First-principles data

InGa2TeSe2 in P3m1, No. 156 | HSE06+D3 | computed band gap Eg 1.0 eV
MgAl2SiO6 in R3, No. 146 | SevenNet-l3i5 (machine-learned potential) | lowest optical phonon frequency at Γ (imaginary shown as negative) 267.3 cm⁻¹
Ta2Al3 in Cmcm, at 5 GPa | r2SCAN | longest Ta bond length in the first coordination shell 3.040 angstrom | (V − V0)/V0 -2.946 %
Sr2Au4AgSn3 in P-4m2, No. 115, under biaxial strain of -1% in the (001) plane | r2SCAN | a 4.683 angstrom | lattice constant c 11.13 angstrom | volumetric mass density 9.709 g/cm3 | average nearest-neighbor distance ⟨dNN⟩ 2.878 angstrom | shortest Ag–X distance (X in the first shell) 2.760 angstrom | longest Ag bond length in the first coordination shell 2.760 angstrom
spinel ZnGa2O4 | HSE12 | computed band gap Eg 4.9 eV
BaMgAg2Nb2O8 in P-3, No. 147 | r2SCAN | me* 0.59 m_e
HfMnSb in P4/nmm, No. 129, same cell size and shape as TiMnSb | PBEsol+DMFT | maximum PM-phase persistent d-shell moment 0.341 Bohr magnetons | maximum instantaneous local moment of a d shell 1.899 Bohr magnetons | quasiparticle mass enhancement factor m*/mb 1.354
B2PAs in R3m, No. 160 | GFN1-xTB (tight binding) | volume 13 Å³ per atom